At the DFT-PBE level, a (001) slab of monoclinic TiGeSi (C2/c, #15) (film thickness 8.7 Å) shows a density of states N(E) averaged over approximately EF ± 0.2 eV of 0.785 states/eV per atom.

According to DFT-PBE, orthorhombic CdAg2 (Immm, #71) has a density of states N(E) averaged over approximately EF ± 0.2 eV of 0.300 states/eV per atom.